Calculated properties

Formula & Case & Theory & Remark & Result \\
\hline
N2H4 adsorbate on a clean CoSi2(111) substrate ending in a Si/Co/Si trilayer & adsorbed as the whole molecule, 0.91 per square nanometre & rev-vdW-DF2 & not checked against measurements & adsorption energy E_ads (negative = exothermic) -1.28 eV \\
HNMe2 adsorbed on Ru(0001), with a quarter layer of O in hcp hollows (2×2) & coverage 0.99 per nm², intact & vdW-DF2 & not checked against measurements & adsorption energy E_ads (negative = exothermic) -1.19 eV \\
AlMe2(OiPr) adsorbed on amorphous SiO2 with 4.1 Si-CH3 per nm² & coverage 0.69 per nm², intact & HSE06-D3//r²SCAN+rVV10 & not checked against measurements; one small patch, and a learned potential made the glass; counts from the monomer, though the vapour can be largely dimers & adsorption energy E_ads (negative = exothermic) -1.38 eV \\
Al[N(CH3)2]2Cl adsorbate on the Al-terminated RuAl(100) slab & - & r²SCAN+rVV10//rev-vdW-DF2 & the same calculation in rev-vdW-DF2 missed its lab check & E_ads (negative if bound) -3.37 eV; formation energy referenced to solid Al and gas-phase CH4, NH3, HCl and H2 -0.73 eV \\
GeH4 adsorbed on 4H-SiC(0001), with one OH on each top Si atom & coverage 1.02 per nm², intact & rev-vdW-DF2//r²SCAN+rVV10 & not checked against measurements; an idealized termination & adsorption energy E_ads (negative = exothermic) -0.18 eV \\
HfCl4 on TiN(111) covered by a full layer of F at the positions the next N atoms would take & adsorbed as the whole molecule, 1.08 per square nanometre & rev-vdW-DF2 & not checked against measurements; an idealized termination; at best metastable, as a reacted form is lower in r2SCAN+rVV10 & adsorption energy E_ads (negative = exothermic) -0.35 eV \\
Ta(NtBu)(NEt2)3 adsorbed on Si(100)-(2×1), with one Cl on each dimer atom & adsorbed as the whole molecule, 0.42 per square nanometre & r²SCAN+rVV10 & not checked against measurements; the gap nearly closes, so it's sensitive to the cell and method & adsorption energy E_ads (negative = exothermic) -0.73 eV \\
HF adsorbed on Si-terminated Mo3Si(110) & - & r²SCAN+rVV10//rev-vdW-DF2 & the same calculation in rev-vdW-DF2 missed its lab check & E_ads (negative if bound) -0.31 eV \\
atomic O on bare m-ZrO2 (-111) & 0.75 adsorbates per nm² & rev-vdW-DF2//r²SCAN+rVV10 & not checked against measurements & adsorption energy E_ads (negative = exothermic) -3.03 eV; adsorption energy with respect to 1/2 O2(g) 0.05 eV \\
Al(NMe2)3 adsorbed on fluorinated monoclinic HfO2(-111), with 18.3 F per nm² & adsorbed as the whole molecule, 0.76 per square nanometre & HSE06-D3//r²SCAN+rVV10 & not checked against measurements; counts from the monomer, though the vapour can be largely dimers; the surface is metastable, as it has a lower form; a bond of the surface opens & adsorption energy E_ads (negative = exothermic) -2.05 eV \\
CO adsorbed on Mo(111) & - & optB88-vdW//rev-vdW-DF2 & the same calculation in rev-vdW-DF2 missed its lab check & E_ads (negative if bound) -1.92 eV; formation energy referenced to gas-phase CH4, H2O and H2 0.71 eV \\
HfCl4 adsorbed on hydroxylated α-Al2O3(0001), with 5.1 terminal OH and 5.1 bridging OH per nm² & coverage 0.73 per nm², intact & ωB97M-V//r²SCAN+rVV10 & not checked against measurements; a bond of the surface opens & adsorption energy E_ads (negative = exothermic) -2.18 eV \\
iPrOH adsorbed on a free monolayer of h-BN & adsorbed as the whole molecule, 0.74 per square nanometre & rev-vdW-DF2//r²SCAN+rVV10 & not checked against measurements & adsorption energy E_ads (negative = exothermic) -0.29 eV \\
ZnEt2 adsorbed on chlorinated rutile TiO2(110), with 2.6 terminal Cl and 2.6 bridging Cl per nm² & coverage 0.87 per nm², intact & ωB97M-V//r²SCAN+rVV10 & not checked against measurements; depends on the slab's thickness; at best metastable, as a reacted form is lower in r2SCAN+rVV10 & adsorption energy E_ads (negative = exothermic) -1.03 eV \\
ZnCl2 + clean bixbyite In2O3(111) system & adsorbed as the whole molecule, 0.56 per square nanometre & ωB97M-V//r²SCAN+rVV10 & not checked against measurements & adsorption energy E_ads (negative = exothermic) -2.35 eV \\
SiH4 on the clean diamond(100)-(2×1) surface with symmetric dimers & adsorbed as the whole molecule, 0.99 per square nanometre & ωB97M-V//r²SCAN+rVV10 & the same calculation in r2SCAN+rVV10 missed its lab check; at best metastable, as a reacted form is lower in r2SCAN+rVV10 & adsorption energy E_ads (negative = exothermic) -0.32 eV \\